Calculated properties

r2SCAN+rVV10 run on clean Ru(0001), reaction Hf(OiPr)4 → C12H27HfO4* + H* (by C-H scission; Hf(OiPr)4 = tetraisopropoxohafnium) at a full inhibitor layer of aniline (bound by aniline → C6H6N* + ½ H2; 1.9 per nm²), 1.57 nm² supercell (remark: not checked against measurements; an unconfirmed saddle) finished: transition-state level, with the zero of energy at the separated reactants = -1.15 eV, energy barrier with respect to the adsorbed state = 0.96 eV, ΔE‡ shift of the TS level by the inhibitor (inhibited − uninhibited, best site on each) = 1.65 eV
G0W0@r2SCAN + r2SCAN relaxation energies run on HZO (HfZrO4) [Cmmm], Ta_i center (remark: a lower state may be missing; spin-orbit coupling matters here, and is left out; less sure for a partly filled d or f shell; the host's gap may be too narrow; not converged with the cell's size; not checked against measurements) finished: acceptor level (0/-) above E_v = 4.64 eV
HSE06+rVV10 on r2SCAN+rVV10 geometries run on single Ni atom on freestanding pristine monolayer 1H-MoS2, relaxed adsorbed position, 81 atoms per periodic cell of the sheet finished: ε_HOMO relative to E_vac on the atom's side = -6.14 eV, energy of the lowest unoccupied state referenced to the atom-side vacuum level = -4.12 eV
HSE06 hybrid DFT run on 4H-SiC [P63mc], Co on Si's site, on the hexagonal site of Si, net spin 3 μB at charge 0 and 4 μB at charge -1, in a metastable form at charge 0 (remark: the spin is unsure; such values missed their lab check) finished: lattice relaxation energy in charge state 0, starting from the relaxed structure of charge state -1 = 0.27 eV, Huang–Rhys factor for lattice relaxation after the charge-state change -1 → 0, evaluated in charge state 0 = 4.0, effective harmonic phonon energy of the q = 0 potential energy curve in the 0/-1 configuration coordinate diagram = 56 meV, lattice relaxation energy in charge state -1, starting from the relaxed structure of charge state 0 = 0.29 eV, Huang–Rhys factor for lattice relaxation after the charge-state change 0 → -1, evaluated in charge state -1 = 4.0, effective harmonic phonon energy of the q = -1 potential energy curve in the 0/-1 configuration coordinate diagram = 60 meV
B2GP-PLYP-D3(BJ)//ωB97X-D3(BJ) run on the gas-phase dissociation Ir(iPr-amd)(CO)2 → Ir(CO)2 + iPr-amd, iPr-amd: N,N'-diisopropylacetamidinato (remark: not checked against measurements) finished: BDE at 0 K = 4.89 eV
HSE06-D3(BJ) on r2SCAN+rVV10 geometries run on one He atom on free-standing monolayer 1H-MoS2 with two S vacancies, one in each face and as close as they can be (remark: r2SCAN+rVV10 missed its lab check on the few such cases measured; bonds of the sheet break open; partly strain, at r2SCAN+rVV10's lattice constant) finished: ΔE (free gas → permeation TS) = 3.96 eV, energy difference between the permeation transition state and the physisorbed state = 4.00 eV
r2SCAN meta-GGA run on a-InGaZnO4 at a low density of 4.75 g/cm³, O atom (neighbours Ga at 1.84 Å (which has 4 O), In at 2.10 Å (4 O), In at 2.15 Å (6 O); 2.65 Å from the defect) at an O vacancy (charge 0; the missing O was bonded to 1 In, 1 Ga and 2 Zn; nearest metals Zn at 2.1 Å, Ga at 2.2 Å, In at 2.3 Å, Zn at 2.4 Å and Zn at 3.0 Å) (remark: not checked against measurements; a learned potential made the glass; with the core hole its sign may differ) finished: initial-state chemical shift of the O 1s binding energy from its mean in the defect-free film = 0.12 eV, initial-state O 1s core-level shift (CLS) from the same atom's binding energy in the pristine structure = -0.45 eV
r2SCAN+rVV10 run on Si(100)-(2×1):H with one H on each dimer atom, etch step (*Ge)(*Si)(*SiH)SiH + H(g) → (*Ge)(*Si)SiH2 + *SiH• (H• breaking the Si-Si dimer bond; Ge in place of one of the site's Si neighbours), 1.18 nm² surface cell (remark: this method missed its lab check on barriers; no saddle was found; semilocal DFT tends to lower or remove radicals' barriers) finished: forward activation energy, relative to the initial state (IS) = 0.00 eV
HSE06-D3(BJ)//r2SCAN+rVV10 run on clean (100) surface of Si0.5Ge0.5 with p(2×2) ordering of buckled dimers, Ge2H6 adsorbed, 1.22 nm² supercell (remark: not checked against measurements; one random arrangement of the alloy) finished: ΔE_ads for the molecularly adsorbed state (negative = stable) = -0.90 eV
transition-state theory on r2SCAN+rVV10 with RPBE's prefactor run on single iridium adatom at an A-type step, with its square microfacet, on Co(0001) (remark: this method missed its lab check on barriers) finished: hopping rate per path for step descent at 25 °C = 7.1e-12 s⁻¹, hopping rate per path for step descent at 100 °C = 3.7e-07 s⁻¹, hopping rate per path for step descent at 250 °C = 0.087 s⁻¹, hopping rate per path for step descent at 400 °C = 83 s⁻¹
PBEsol ΔSCF on r2SCAN+rVV10 geometries run on hydroxylated m-HfO2(-111) with terminal and bridging OH coverages of 2.3 and 2.3 nm⁻², N atom (bonded to 3 C, and to Hf of the surface) of intact adsorbed NMe3, adsorbed at an areal density of 0.76/nm² (remark: its lab check passed, but had no case like this) finished: nitrogen 1s ionisation energy referred to the adsorbate-free surface's vacuum level after calibration against a single measured line = 404.93 eV
DD-PBE0 on r2SCAN+rVV10 geometries run on perovskite SrTiO3/BaZrO3 (111) superlattice, 3 and 1 cation planes in turn, stress-free, space group R3 (remark: not checked against measurements) finished: theoretical E_gap = 3.72 eV
DFT (PBEsol) run on m-phase Hf0.5Zr0.5O2 (P21/c) containing barium at 6.25% and tantalum at 12.5% of all cations, zero pressure, one Hf13Zr13Ta4Ba2O64 SQS (remark: not checked against measurements) finished: ⟨ε_∞⟩ = 5.22
harmonic transition-state theory on rev-vdW-DF2 run on dissociation of adsorbed SiBrCl3 into SiCl3* and Br* on Si-terminated C54 TiSi2(111) (remark: this method missed its lab check on barriers) finished: log10(k_1/s⁻¹), forward step, T = 200 °C = 8.0, log10(k_1/s⁻¹), forward step, T = 300 °C = 8.8, log10(k_1/s⁻¹), forward step, T = 400 °C = 9.4, log10 of the reverse rate coefficient in s⁻¹ per surface site at 300 °C, for unit coverages of the reacting species = 0.4, reactive sticking coefficient at 300 °C (log10) = -4.5
HSE06 ΔSCF on r2SCAN+rVV10 geometries run on OH-terminated α-cristobalite SiO2(101) bearing 4.9 single Si–OH groups per square nanometer, C atom (in C6H17HfN2Se; bonded to 2 H, N and C; one of 2 alike) of the adsorbed product of the step O-Hf(NEtMe)3* + H2Se → O-Hf(NEtMe)2(SeH)* + HNEtMe (earlier: Hf(NEtMe)4 binds at O-H and loses NEtMe as HNEtMe), adsorbed at an areal density of 0.61/nm² (remark: its lab check passed, but had no case like this; the product may have lower forms) finished: carbon 1s ionisation energy referred to the adsorbate-free surface's vacuum level after calibration against a single measured line = 290.58 eV
LAK on r2SCAN geometries run on amorphous In2O3, In atom (bonded to 5 O; 3.55 Å from the defect) at interstitial H (charge -1; as a hydroxyl; nearest metals In at 2.6 Å, In at 2.7 Å, In at 2.8 Å, In at 2.9 Å and In at 2.9 Å) (remark: such values missed their lab check, which had only other elements; a learned potential made the glass; it may ionize in a larger cell; metals trap two of the electrons, and in HSE06 such forms are almost never as stable as charge +1; includes a lasting rearrangement of the glass) finished: indium-115 quadrupolar coupling C_Q = 271 MHz